Calculated properties

Formula  Case  Functional  Remark  Distance from the attacked Al to the leaving O [Å]  Distance from the attacked Al to the molecule's attacking H [Å]  Distance from the molecule's attacking H to the transferred H [Å]  Distance from the leaving O to the transferred H [Å]
non-crystalline Al$_2$O$_3$  reaction Al-O + H2 → Al-H + H-O of one molecule with one Al-O bond, product of attack at the Al of one AlO5 unit, on a typical 1.83 Å bond whose leaving O was shared by 3 Al at 98° and 107° to it  r2SCAN+rVV10  a learned potential made the glass; other bonds change too  3.33  1.63  3.05  0.97